Calculated properties

DFT-LDA run on polar o-Hf₀.₅Zr₀.₅O₂ with 6.25% of the cations replaced by La and 1.56% of the O sites left vacant as compensation, epitaxially strained to the (001) plane of the polar phase at -2% biaxial strain, in its own lowest-energy orientation, single Hf₁₅Zr₁₅La₂O₆₃ SQS (remark: not checked against measurements) finished: film energy relative to the polar orthorhombic phase (Pca2_1) film = -23.5 meV per formula unit
HSE06 on r2SCAN+rVV10 geometries run on polar o-ZrO₂ with 3.12% of the cations replaced by Ba and 1.56% of the O sites left vacant as compensation, epitaxially strained to the (001) plane of the polar phase at -3% biaxial strain, in its own lowest-energy orientation, single Zr₃₁BaO₆₃ SQS (remark: not checked against measurements) finished: film energy relative to the polar orthorhombic phase (Pca2_1) film = -55.5 meV per formula unit
r2SCAN+rVV10 run on Hf₀.₅Zr₀.₅O₂ in the centrosymmetric, antipolar orthorhombic Pbca structure, epitaxially strained to the (111) plane of the polar phase at 0% biaxial strain, in its own lowest-energy orientation, single Hf₁₆Zr₁₆O₆₄ SQS (remark: not checked against measurements) finished: film energy relative to the polar orthorhombic phase (Pca2_1) film = -16.1 meV per formula unit
HSE06 on r2SCAN+rVV10 geometries run on non-polar orthorhombic Hf₀.₅Zr₀.₅O₂ (space group Pbcn) doped with 6.25 cat.% Sc and charge-balanced by oxygen vacancies on 1.56% of oxygen sites, epitaxially strained to the (001) plane of the polar phase at -3% biaxial strain, in its own lowest-energy orientation, single Hf₁₅Zr₁₅Sc₂O₆₃ SQS (remark: not checked against measurements) finished: film energy relative to the polar orthorhombic phase (Pca2_1) film = -22.7 meV per formula unit
HSE06 on r2SCAN+rVV10 geometries run on P42/nmc-phase Hf₀.₅Zr₀.₅O₂ whose cation sites are 6.25% Ga and whose O sites are 1.56% vacant, the vacancies compensating the dopant, epitaxially strained to the (001) plane of the polar phase at 0% biaxial strain, in its own lowest-energy orientation, single Hf₁₅Zr₁₅Ga₂O₆₃ SQS (remark: the same calculation in r2SCAN+rVV10 missed its lab check; the tetragonal cell is distorted, and is tetragonal only on average) finished: film energy relative to the polar orthorhombic phase (Pca2_1) film = 17.4 meV per formula unit
DFT (PBEsol) run on antipolar orthorhombic (Pbca) Hf0.5Zr0.5O2 with Gd on 6.25% of the cation sites and compensating vacancies on 1.56% of the O sites, clamped to the polar phase's (001) plane at 0% biaxial strain, in its own lowest orientation, one quasi-random Hf15Zr15Gd2O63 cell (remark: not checked against measurements) finished: film energy relative to the polar orthorhombic phase (Pca2_1) film = -8.1 meV per formula unit
r2SCAN meta-GGA run on P42/nmc tetragonal modification of HfO₂, in-plane cell vectors of the polar phase's (011) plane scaled by -3% biaxial strain, own orientation of lowest energy (remark: the same calculation in r2SCAN+rVV10 missed its lab check; the tetragonal cell is distorted, and is tetragonal only on average) finished: film energy relative to the polar orthorhombic phase (Pca2_1) film = -56.8 meV per formula unit
DFT-LDA run on P21/c monoclinic phase of ZrO₂ with Mg dopants at 3.12% of cation sites and charge-neutralizing O vacancies at 1.56% of sites, epitaxially strained to the (001) plane of the polar phase at -2% biaxial strain, in its own lowest-energy orientation, single Zr₃₁MgO₆₃ SQS (remark: not checked against measurements) finished: film energy relative to the polar orthorhombic phase (Pca2_1) film = -24.3 meV per formula unit
r2SCAN+rVV10 run on monoclinic (P21/c) Hf0.5Zr0.5O2 with Ca on 3.12% of the cation sites and compensating vacancies on 1.56% of the O sites, clamped to the polar phase's (111) plane at +2% biaxial strain, in its own lowest orientation, one quasi-random Zr16Hf15CaO63 cell (remark: not checked against measurements) finished: film energy relative to the polar orthorhombic phase (Pca2_1) film = -7.1 meV per formula unit
r2SCAN+rVV10 run on Ti-doped m-ZrO₂ (P21/c), 6.25 cat% Ti, epitaxially strained to the (111) plane of the polar phase at -1% biaxial strain, in its own lowest-energy orientation, single Zr₃₀Ti₂O₆₄ SQS (remark: not checked against measurements; the monoclinic phase is strongly distorted) finished: film energy relative to the polar orthorhombic phase (Pca2_1) film = 14.0 meV per formula unit
DFT (PBEsol) run on polar o-HfO₂ with 3.12% of the cations replaced by Ca and 1.56% of the O sites left vacant as compensation, epitaxially strained to the (001) plane of the polar phase at 0% biaxial strain, in its own lowest-energy orientation, single Hf₃₁CaO₆₃ SQS (remark: not checked against measurements) finished: film energy relative to the polar orthorhombic phase (Pca2_1) film = 0.0 meV per formula unit
DFT (PBEsol) run on Ce-substituted Pbca HfO₂ (antipolar orthorhombic), Ce/(all cations) = 6.25%, epitaxially strained to the (111) plane of the polar phase at -1% biaxial strain, in its own lowest-energy orientation, single Hf₃₀Ce₂O₆₄ SQS (remark: not checked against measurements) finished: film energy relative to the polar orthorhombic phase (Pca2_1) film = -12.6 meV per formula unit
DFT (PBEsol) run on tetragonal (P42/nmc) Hf0.5Zr0.5O2 with Y on 6.25% of the cation sites and compensating vacancies on 1.56% of the O sites, clamped to the polar phase's (001) plane at -3% biaxial strain, in its own lowest orientation, one quasi-random Hf15Zr15Y2O63 cell (remark: the same calculation in r2SCAN+rVV10 missed its lab check) finished: film energy relative to the polar orthorhombic phase (Pca2_1) film = -11.5 meV per formula unit
DFT-LDA run on Ti-doped m-Hf₀.₅Zr₀.₅O₂ (P21/c), 6.25 cat% Ti, epitaxially strained to the (111) plane of the polar phase at +3% biaxial strain, in its own lowest-energy orientation, single Hf₁₅Zr₁₅Ti₂O₆₄ SQS (remark: not checked against measurements) finished: film energy relative to the polar orthorhombic phase (Pca2_1) film = -50.7 meV per formula unit
HSE06 on r2SCAN+rVV10 geometries run on Ce-substituted Pbca ZrO₂ (antipolar orthorhombic), Ce/(all cations) = 6.25%, epitaxially strained to the (111) plane of the polar phase at 0% biaxial strain, in its own lowest-energy orientation, single Zr₃₀Ce₂O₆₄ SQS (remark: not checked against measurements) finished: film energy relative to the polar orthorhombic phase (Pca2_1) film = -2.5 meV per formula unit
r2SCAN meta-GGA run on polar orthorhombic (Pca21) Hf0.5Zr0.5O2 with Mg on 3.12% of the cation sites and compensating vacancies on 1.56% of the O sites, clamped to the polar phase's (111) plane at -3% biaxial strain, in its own lowest orientation, one quasi-random Zr16Hf15MgO63 cell (remark: not checked against measurements) finished: film energy relative to the polar orthorhombic phase (Pca2_1) film = 0.0 meV per formula unit